Simulation summary

With SevenNet-0 (machine-learned potential), we obtain for the (010) surface of M'-YTaO4 in P2/c (16.6 Å film) a surface energy γ of 0.6 J m-2. Calculations on a (11-20)-oriented surface of TlAlPAs in No. 156 (8.2 Å film) with PBEsol yield a surface energy γ of 0.4 J m-2. With PBE+D3, we obtain for a sheet of Bi2Sb2Se3STe2 in Pm (1 layer) a calculated band gap Eg of 1.0 eV. With PBE, we obtain for a (001)-oriented surface of PtSiS in No. 198 (5.8 Å film) a calculated band gap Eg of 0.9 eV. Calculations on Ta2NbWO8 in Imm2 with PBEsol yield a volume per atom of 12 Å3/atom. Calculations on Cu-site Ag (Ag_Cu) (3-fold site) in covellite copper(II) sulphide (16.7% Ag) with PBEsol yield an a-axis lattice constant of 3.848 Å, a cell length c of 16.09 Å, an average nearest-neighbor distance at the 3-coordinate dopant site of 2.222 Å and a relative change in volume per atom of 5.067 %. With PBEsol, we obtain for a (11-20)-oriented surface of Co2AsI in No. 187 (5.4 Å film) a surface energy γ of 0.6 J m-2. Calculations on a (001)-oriented surface of wilkmanite (trinickel tetraselenide) (15.8 Å film) with PBEsol yield a surface energy γ of 1.0 J m-2. Calculations on a nanosheet of SnSSe in No. 8 (1 layer) with PBE+D3 (remark: doubtful) yield a conduction-band effective mass of 0.34 m_0. With RPBE, we obtain for Ni2GeSi in Pmn21 a density of electronic states g(E) within roughly 0.2 eV on either side of the Fermi level of 0.317 states/eV per atom. Calculations on a neutral W vacancy in a sheet of WTe2 (36-atom cell) with LDA yield a net μ_spin per cell of 2 Bohr magnetons and a highest spin magnetic moment among all atomic sites of 0.086 Bohr magnetons. Calculations on a (11-20)-oriented surface of SnGeSTe in No. 160 (6.2 Å film) with PBEsol yield a mean NN distance of 2.565 Å, a film thickness (nucleus to nucleus) of 4.253 Å and a minimum atomic pair distance r_min of 2.444 Å.